Simulation summary

HSE06+D3 run on CH₂Br₂ (#15) finished: CBM effective mass = 0.82 m_0
HSE06 hybrid DFT run on CaOF (#12), +3.6% biaxial strain in the (001) plane finished: CBM effective mass = 0.93 m_0
HSE06 hybrid DFT run on MnCu₂Cl₄ (#82) finished: CBM effective mass = 0.37 m_0
r2SCAN meta-GGA run on CuMnO2 (P-1), +1% biaxial strain in the (001) plane finished: CBM effective mass = 1.04 m_0
HLE17 run on C₁₂H₃₀I₄N₂ (#12), at 3 GPa finished: CBM effective mass = 2.68 m_0
HSE06 hybrid DFT run on Be₂Cd₃STe₄ (#8), +3% shear strain between [010] and [100] finished: CBM effective mass = 0.17 m_0
HSE06 hybrid DFT run on K2InBiI6 (R3) finished: CBM effective mass = 0.37 m_0
GLLB-SC run on urea (CH₄N₂O), at 1 GPa finished: CBM effective mass = 2.67 m_0
PBEsol+D3(BJ) run on AlAgSTe (#1), P1 order with 58% unlike pairs finished: CBM effective mass = 0.18 m_0
r2SCAN+SOC run on Pb4CdS2Se3 (R-3m) finished: CBM effective mass = 0.11 m_0
r2SCAN+SOC run on La₂Zr₂O₇ (lanthanum zirconium oxide) (#227), +2.4% biaxial strain in the (111) plane, other dimensions held (remark: doubtful) finished: CBM effective mass = 1.09 m_0
r2SCAN+D3(BJ) run on TeCl (#2) (remark: doubtful) finished: CBM effective mass = 0.32 m_0
GGA-PBEsol run on Sr₃Sb₂O₈ (#166), -1% biaxial strain in the (0001) plane finished: CBM effective mass = 0.36 m_0
r2SCAN+SOC run on InB₂N₃ (#176) finished: CBM effective mass = 0.31 m_0
HSE06+D3 run on C2HgN2Se2 (C2/m), at 1 GPa finished: CBM effective mass = 0.67 m_0
TM run on RbClF (#139) finished: CBM effective mass = 1.50 m_0